{"formula": "ordered Li2Zr0.5Ti0.5O3", "sg": "C2", "xc": "SevenNet-l3i5 (machine-learned potential)", "transverse elastic wave velocity in the polycrystal [km/s]": 3.970, "Debye temperature from elastic wave velocities [K]": 617.1}
{"formula": "MgHf2Ti3Ni6", "sg": "Immm", "xc": "MACE-MPA-0 (machine-learned potential)", "transverse elastic wave velocity in the polycrystal [km/s]": 2.165, "Debye temperature from elastic wave velocities [K]": 296.2}